We ran DFT-r2SCAN on CaYIn (P3m1, No. 156) and found that its colour CIELAB (L*) is 74, its colour CIELAB (a*) is 1, its colour CIELAB (b*) is 5 and its colour CIELAB (C*) is 5.
We ran DFT-r2SCAN on Ti₂CuSi₄ (Cmcm, No. 63) and found that its colour CIELAB (L*) is 77, its colour CIELAB (a*) is 0.00, its colour CIELAB (b*) is 2 and its colour CIELAB (C*) is 2.
When YbPdAl2 (Cmcm) is calculated with DFT-r2SCAN, the colour CIELAB (L*) is 78, the colour CIELAB (a*) is 1, the colour CIELAB (b*) is 3 and the colour CIELAB (C*) is 3.
When ZrAgZn (C2/m, No. 12) is calculated with DFT-r2SCAN, the colour CIELAB (L*) is 79, the colour CIELAB (a*) is 0.00, the colour CIELAB (b*) is 2 and the colour CIELAB (C*) is 2.
We ran DFT-r2SCAN on Ti₃RhC (Imma, No. 74) and found that its colour CIELAB (L*) is 74, its colour CIELAB (a*) is 4, its colour CIELAB (b*) is 0.00 and its colour CIELAB (C*) is 5.
We ran DFT-r2SCAN on SrRh₂P₂ (I4/mmm, No. 139) and found that its colour CIELAB (L*) is 69, its colour CIELAB (a*) is 5, its colour CIELAB (b*) is 3 and its colour CIELAB (C*) is 6.
We ran DFT-r2SCAN on Zr4SnN2S (P-6m2) and found that its colour CIELAB (L*) is 79, its colour CIELAB (a*) is 1, its colour CIELAB (b*) is 2 and its colour CIELAB (C*) is 2.
We ran DFT-r2SCAN on MnGaGe (P4/nmm, No. 129) and found that its colour CIELAB (L*) is 77, its colour CIELAB (a*) is 0.00, its colour CIELAB (b*) is -2 and its colour CIELAB (C*) is 2.
When TiNi4Pt3 (I4/mmm) is calculated with DFT-r2SCAN, the colour CIELAB (L*) is 85, the colour CIELAB (a*) is 2, the colour CIELAB (b*) is -1 and the colour CIELAB (C*) is 3.
We ran DFT-r2SCAN on TiNb₃Mo (Cm, No. 8) and found that its colour CIELAB (L*) is 81, its colour CIELAB (a*) is 1, its colour CIELAB (b*) is 2 and its colour CIELAB (C*) is 2.
When Mg₂Rh₃Sn (Cmmm, No. 65) is calculated with DFT-r2SCAN, the colour CIELAB (L*) is 78, the colour CIELAB (a*) is 1, the colour CIELAB (b*) is 0.00 and the colour CIELAB (C*) is 1.
We ran DFT-r2SCAN on ZrCo₂Ni₄ (I4/mmm, No. 139) and found that its colour CIELAB (L*) is 83, its colour CIELAB (a*) is 0.00, its colour CIELAB (b*) is 0.00 and its colour CIELAB (C*) is 0.00.
We ran DFT-r2SCAN on CuZnSe2 (Pmn21) and found that its colour CIELAB (L*) is 35, its colour CIELAB (a*) is 32, its colour CIELAB (b*) is -5 and its colour CIELAB (C*) is 32.
When RhPt₂Zn₆ (C2/m, No. 12) is calculated with DFT-r2SCAN, the colour CIELAB (L*) is 81, the colour CIELAB (a*) is 0.00, the colour CIELAB (b*) is 7 and the colour CIELAB (C*) is 7.
We ran DFT-r2SCAN on RhPd3B2 (Pm) and found that its colour CIELAB (L*) is 74, its colour CIELAB (a*) is 1, its colour CIELAB (b*) is 4 and its colour CIELAB (C*) is 5.
We ran DFT-r2SCAN on Sc₆AlSb₂ (P6̄2m, No. 189) and found that its colour CIELAB (L*) is 71, its colour CIELAB (a*) is 6, its colour CIELAB (b*) is 6 and its colour CIELAB (C*) is 9.
When HfRh₃Zn₂ (P3̄m1, No. 164) is calculated with DFT-r2SCAN, the colour CIELAB (L*) is 76, the colour CIELAB (a*) is 1, the colour CIELAB (b*) is 2 and the colour CIELAB (C*) is 2.
We ran DFT-r2SCAN on ordered YGa₀.₂Al₀.₈ (P4/mmm, No. 123) and found that its colour CIELAB (L*) is 83, its colour CIELAB (a*) is -1, its colour CIELAB (b*) is 1 and its colour CIELAB (C*) is 2.
We ran r²SCAN+rVV10 on Nb3InBi5 (P6/mmm) and found that its colour CIELAB (L*) is 76, its colour CIELAB (a*) is -1, its colour CIELAB (b*) is -3 and its colour CIELAB (C*) is 3.
When TiRuRh₆ (P4/mmm, No. 123) is calculated with DFT-r2SCAN, the colour CIELAB (L*) is 89, the colour CIELAB (a*) is 0.00, the colour CIELAB (b*) is 1 and the colour CIELAB (C*) is 1.
We ran DFT-r2SCAN on Sr₂ZrTaO₆ (C2/m, No. 12) and found that its colour CIELAB (L*) is 21, its colour CIELAB (a*) is -4, its colour CIELAB (b*) is -14 and its colour CIELAB (C*) is 15.
When HfTa₂B₆ (P6/mmm, No. 191) is calculated with DFT-r2SCAN, the colour CIELAB (L*) is 83, the colour CIELAB (a*) is 0.00, the colour CIELAB (b*) is 14 and the colour CIELAB (C*) is 14.
When YScNiCu (F4̄3m, No. 216) is calculated with DFT-r2SCAN, the colour CIELAB (L*) is 73, the colour CIELAB (a*) is -6, the colour CIELAB (b*) is 3 and the colour CIELAB (C*) is 7.
We ran DFT-r2SCAN on YZrNi4 (F-43m) and found that its colour CIELAB (L*) is 84, its colour CIELAB (a*) is 2, its colour CIELAB (b*) is 8 and its colour CIELAB (C*) is 8.